First-principles data

When Fe8AuB8(001) surface [Immm, orthorhombic] is calculated with r2SCAN, the adsorption energy of F by r2SCAN is -0.43 eV.